Calculated properties

crystal & space group & case & theory & result \\
\hline
Cu2CdIn2Se5 & Cm & - & DFT-r2SCAN & free path beyond which half of the heat is carried at 300 K by the Boltzmann equation in r2SCAN 182.2 nm; share of the heat-carrying phonons' scattering that is by four-phonon collisions at 300 K by the Boltzmann equation in r2SCAN 21.1 % \\
corundum-type diindium trioxide & - & carriers: holes, level: amset-hse06, length: 16, thickness: 5, oxide: 1, gates: 2, supply: 0.7, off: -8 & DFT-HSE06 & subthreshold swing of the p-type transistor 74 mV per decade; drain-induced barrier lowering of the p-type transistor 70 mV/V; mobility of holes along the channel 11.8 cm²/(V s); rate at which polar phonons scatter the channel's holes 47.2 per ps \\
Cs2Ce2Se5 & Cmce & - & r²SCAN+rVV10 & density 5.56 g/cm³; energy above competing phases 45 meV/atom; cohesive energy 4.42 eV/atom \\
ordered CaHg0.5Zn0.5S2 & I-42m & element: Zn & r²SCAN, harmonic & lowest optical phonon at Γ (negative if imaginary) by r2SCAN 39 cm⁻¹; highest phonon at Γ without the LO shift by r2SCAN 296 cm⁻¹; lowest phonon among the waves that double the cell (negative if imaginary) by r2SCAN 20 cm⁻¹; most imaginary phonon (negative, or 0 if there is none) by r2SCAN 0 cm⁻¹; top of the phonon spectrum by r2SCAN 353 cm⁻¹; mean phonon frequency by r2SCAN 181 cm⁻¹ \\